compound  symmetry  functional  shear modulus G [GPa]  Young's modulus [GPa]  Poisson's ratio (μ)  mass density [g/cc]  B [GPa]  A^U
Sn2AlGaCa3  Imm2  r²SCAN  30.6  74.9  0.22  3.89  44.0  0.44